Computed values

DFT-PBE gives hcp hafnium metal a wavenumber of the lowest-lying optical phonon at the Brillouin zone centre (negative if imaginary) of 81.71 cm-1.